Simulation summary

Q: What does GFN1-xTB (tight binding) give for AlGaAs2 in Cm (Cm order with 56% unlike pairs)?
A: The energy relative to the Cm order with 44% unlike pairs is -4.259 meV/atom.